| formula | space group | system | method | mean outward NN displacement Δr around the defect [Å] | max. displacement of host atoms [Å] |
|---|---|---|---|---|---|
| ordered WSe0.5Te1.5 | P3m1, No. 156 | neutral vacancy on the selenium sublattice (V_Se), 24 atoms per supercell | rev-vdW-DF2 | -0.096 | 0.116 |